Compound  System  Method  Remark  Principal ¹⁴N hyperfine value (smallest in size) [MHz]  Principal ¹⁴N hyperfine value (middle in size) [MHz]  Principal ¹⁴N hyperfine value (largest in size) [MHz]  Core-polarization part of the isotropic ¹⁴N hyperfine coupling [MHz]
wurtzite aluminium nitride  hafnium on the aluminum site complexed with germanium on the aluminum site ($\mathrm{Hf_{Al}}$–$\mathrm{Ge_{Al}}$), charge +1, spin 1/2, about C1 symmetry, nucleus: N with 3 Al at 1.89 to 1.92 Å and 1 Ge at 1.91 Å, 1.91 Å from the atom with the most spin  HSE  this charge is never the stable one  41.0  41.1  54.8  -3.79
h-boron nitride  vacant boron site complexed with silicon on the boron site ($\mathrm{Va_{B}}$–$\mathrm{Si_{B}}$), at the measured lattice, charge -3, spin 1/2, about C1 symmetry, nucleus: N with 2 B at 1.44 to 1.57 Å and 1 Si at 1.69 Å, part of the defect, 1.69 Å from the atom with the most spin  HSE  -  20.3  20.7  33.4  -3.54